Q: What does DFT (r2SCAN) give for La3O3(AsO4) (space group C2/m)?
A: The electron density-of-states effective mass is 0.66 m0, the N_C (300 K) is 1.3e+19 per cm³, the ΔE to next CB is 0.55 eV, the hole effective mass m_h* is 6.2 m0, the hole density-of-states effective mass is 9.4 m0 and the hole effective density of states (Nv) at 300 K is 7.2e+20 per cm³.

Task: estimate the r2SCAN+rVV10 result for C16H16Cl2O2Sn (space group Cc).
Answer: electron density-of-states effective mass 19 m0, N_C (300 K) 2.1e+21 per cm³, ΔE to next CB 0.00 eV, hole effective mass m_h* 16 m0, hole density-of-states effective mass 10 m0 and hole effective density of states (Nv) at 300 K 7.9e+20 per cm³

Task: estimate the DFT (r2SCAN) result for Y2GeS5 (space group P21/c).
Answer: electron density-of-states effective mass 1.3 m0, N_C (300 K) 3.7e+19 per cm³, ΔE to next CB 0.18 eV, hole effective mass m_h* 1.4 m0, hole density-of-states effective mass 2.3 m0 and hole effective density of states (Nv) at 300 K 8.8e+19 per cm³

Q: What does r2SCAN+rVV10 give for C30H40Br2O2S2 (space group P-1)?
A: The electron density-of-states effective mass is 6.4 m0, the N_C (300 K) is 4e+20 per cm³, the ΔE to next CB is 0.00 eV, the hole effective mass m_h* is 18 m0, the hole density-of-states effective mass is 6.7 m0 and the hole effective density of states (Nv) at 300 K is 4.4e+20 per cm³.

Q: What does r2SCAN+rVV10 give for C15H13Cl2NO2 (space group P-1)?
A: The electron density-of-states effective mass is 2.6 m0, the N_C (300 K) is 1e+20 per cm³, the ΔE to next CB is 0.19 eV, the hole effective mass m_h* is 38 m0, the hole density-of-states effective mass is 12 m0 and the hole effective density of states (Nv) at 300 K is 1.1e+21 per cm³.

Q: What does DFT (r2SCAN) give for Ag2HP3O9 (space group P-1)?
A: The electron density-of-states effective mass is 0.64 m0, the N_C (300 K) is 1.3e+19 per cm³, the ΔE to next CB is 2.43 eV, the hole effective mass m_h* is 21 m0, the hole density-of-states effective mass is 13 m0 and the hole effective density of states (Nv) at 300 K is 1.2e+21 per cm³.

Task: estimate the DFT (r2SCAN) result for Li3Mg2US6 (space group C2/m).
Answer: electron density-of-states effective mass 9.2 m0, N_C (300 K) 7e+20 per cm³, energy distance to the next-lowest conduction band with the same spin orientation 0.00 eV, hole density-of-states effective mass 29 m0, hole effective density of states (Nv) at 300 K 3.9e+21 per cm³ and ΔE to next VB (same spin) 0.54 eV

Q: What does r2SCAN+rVV10 give for Rb3As2Br6Cl3 (space group P-3m1)?
A: The electron density-of-states effective mass is 0.37 m0, the N_C (300 K) is 5.6e+18 per cm³, the ΔE to next CB is 0.77 eV, the hole effective mass m_h* is 1.0 m0, the hole density-of-states effective mass is 2.7 m0 and the hole effective density of states (Nv) at 300 K is 1.1e+20 per cm³.

Task: estimate the DFT (r2SCAN) result for Ba2LaCu2TaO8 (space group P4/mmm).
Answer: electron density-of-states effective mass 1.7 m0, N_C (300 K) 5.4e+19 per cm³, energy distance to the next-lowest conduction band with the same spin orientation 0.02 eV, hole effective mass m_h* 0.66 m0, hole density-of-states effective mass 3.3 m0 and hole effective density of states (Nv) at 300 K 1.5e+20 per cm³

Task: estimate the r2SCAN+rVV10 result for lanthanum yttrium sulfide (LaYS3) (space group P21/m).
Answer: electron density-of-states effective mass 0.61 m0, N_C (300 K) 1.2e+19 per cm³, ΔE to next CB 0.77 eV, hole effective mass m_h* 0.84 m0, hole density-of-states effective mass 1.6 m0 and hole effective density of states (Nv) at 300 K 5e+19 per cm³

Q: What does r2SCAN+U give for MnScPaO6 (space group P312)?
A: The electron density-of-states effective mass is 13 m0, the N_C (300 K) is 1.1e+21 per cm³, the energy distance to the next-lowest conduction band with the same spin orientation is 0.03 eV, the hole effective mass m_h* is 2.3 m0, the hole density-of-states effective mass is 2.3 m0 and the hole effective density of states (Nv) at 300 K is 8.8e+19 per cm³.

Q: What does r2SCAN+rVV10 give for LiIn2AsSe2 (space group I-4m2)?
A: The electron density-of-states effective mass is 0.12 m0, the N_C (300 K) is 1e+18 per cm³, the ΔE to next CB is 1.72 eV, the hole effective mass m_h* is 0.63 m0, the hole density-of-states effective mass is 1.5 m0 and the hole effective density of states (Nv) at 300 K is 4.7e+19 per cm³.

Q: What does DFT (r2SCAN) give for Cu2VO4(OH) (space group P212121)?
A: The electron density-of-states effective mass is 11 m0, the N_C (300 K) is 9.1e+20 per cm³, the energy distance to the next-lowest conduction band with the same spin orientation is 0.00 eV, the hole effective mass m_h* is 23 m0, the hole density-of-states effective mass is 10 m0 and the hole effective density of states (Nv) at 300 K is 7.9e+20 per cm³.

Task: estimate the r2SCAN+U result for SrNiIrO6 (space group P312).
Answer: electron density-of-states effective mass 9.1 m0, N_C (300 K) 6.9e+20 per cm³, energy distance to the next-lowest conduction band with the same spin orientation 0.04 eV, hole effective mass m_h* 27 m0, hole density-of-states effective mass 16 m0 and hole effective density of states (Nv) at 300 K 1.6e+21 per cm³

Task: estimate the r2SCAN+rVV10 result for SrAg2Te2 (space group Pnma).
Answer: electron density-of-states effective mass 0.33 m0, N_C (300 K) 4.7e+18 per cm³, ΔE to next CB 0.27 eV, hole effective mass m_h* 0.55 m0, hole density-of-states effective mass 1.4 m0 and hole effective density of states (Nv) at 300 K 4.2e+19 per cm³

Task: estimate the r2SCAN+U result for Ca8Mg5Fe2Si16O48 (space group C2).
Answer: electron density-of-states effective mass 18 m0, N_C (300 K) 2e+21 per cm³, energy distance to the next-lowest conduction band with the same spin orientation 0.00 eV, hole density-of-states effective mass 10 m0, hole effective density of states (Nv) at 300 K 8.2e+20 per cm³ and ΔE to next VB (same spin) 0.01 eV

Task: estimate the DFT (r2SCAN) result for calcium magnesium nitride (CaMg2N2) (space group P-3m1).
Answer: electron density-of-states effective mass 0.26 m0, N_C (300 K) 3.3e+18 per cm³, ΔE to next CB 2.15 eV, hole effective mass m_h* 1.2 m0, hole density-of-states effective mass 1.7 m0 and hole effective density of states (Nv) at 300 K 5.6e+19 per cm³

Q: What does r2SCAN+rVV10 give for SOBr2 (space group Pca21)?
A: The electron density-of-states effective mass is 6.2 m0, the N_C (300 K) is 3.9e+20 per cm³, the ΔE to next CB is 0.00 eV, the hole effective mass m_h* is 8.1 m0, the hole density-of-states effective mass is 7.8 m0 and the hole effective density of states (Nv) at 300 K is 5.5e+20 per cm³.

Q: What does DFT (r2SCAN) give for alpha-lithium uranyl phosphate?
A: The electron density-of-states effective mass is 22 m0, the N_C (300 K) is 2.5e+21 per cm³, the ΔE to next CB is 0.05 eV, the hole effective mass m_h* is 10 m0, the hole density-of-states effective mass is 6.7 m0 and the hole effective density of states (Nv) at 300 K is 4.4e+20 per cm³.

Task: estimate the DFT (r2SCAN) result for ordered BiIn0.5Ga0.5O3 (space group P21/c).
Answer: electron density-of-states effective mass 2.2 m0, N_C (300 K) 8e+19 per cm³, ΔE to next CB 0.03 eV, hole effective mass m_h* 2.1 m0, hole density-of-states effective mass 5.6 m0 and hole effective density of states (Nv) at 300 K 3.3e+20 per cm³

Task: estimate the r2SCAN+rVV10 result for KAcTeSe (space group R3m).
Answer: electron density-of-states effective mass 1.3 m0, N_C (300 K) 3.9e+19 per cm³, ΔE to next CB 1.90 eV, hole effective mass m_h* 1.1 m0, hole density-of-states effective mass 1.9 m0 and hole effective density of states (Nv) at 300 K 6.6e+19 per cm³

Q: What does r2SCAN+U give for MnB2O4 (space group P21/c)?
A: The electron density-of-states effective mass is 4.6 m0, the N_C (300 K) is 2.5e+20 per cm³, the energy distance to the next-lowest conduction band with the same spin orientation is 0.01 eV, the hole effective mass m_h* is 9.2 m0, the hole density-of-states effective mass is 7.6 m0 and the hole effective density of states (Nv) at 300 K is 5.3e+20 per cm³.

Q: What does r2SCAN+rVV10 give for potassium tetrathiomolybdate(VI) (K2MoS4) (space group Pnma)?
A: The electron density-of-states effective mass is 1.1 m0, the N_C (300 K) is 2.9e+19 per cm³, the ΔE to next CB is 0.18 eV, the hole effective mass m_h* is 1.5 m0, the hole density-of-states effective mass is 1.8 m0 and the hole effective density of states (Nv) at 300 K is 6e+19 per cm³.

Q: What does DFT (r2SCAN) give for Ba2BiSbO6 (space group R-3)?
A: The electron density-of-states effective mass is 0.77 m0, the N_C (300 K) is 1.7e+19 per cm³, the ΔE to next CB is 2.29 eV, the hole effective mass m_h* is 0.81 m0, the hole density-of-states effective mass is 3.0 m0 and the hole effective density of states (Nv) at 300 K is 1.3e+20 per cm³.